First-principles data

At the DFT-HSE06 level, substitutional N on an O site near the amorphous Al2O3/amorphous InGaZnO4 interface (depth in a-InGaZnO4 = 2.7 Å, relative to interface 2) (remark: one site in one model; a metastable level; includes a wider rearrangement of the stack; this method missed its lab check) shows an ε(0/-1) − E_VBM, a-InGaZnO4 of 1.29 eV.
At the DFT-r2SCAN level, oxygen vacancy with incorporated hydrogen near the interface of amorphous SiO2 on amorphous InGaZnO4, model 2 (depth in a-InGaZnO4 = 1.2 Å, relative to interface 1) (remark: one site in one model; one charge is only metastable; the glass itself may hold the carrier; the passivant doesn't stay bonded at the defect; the defect moves or rebonds away from this site; an unsure charge correction; its depth differs with its charge; the same calculation in HSE06 missed its lab check) shows an ε(+3/+1) − E_VBM, a-InGaZnO4 of 2.18 eV.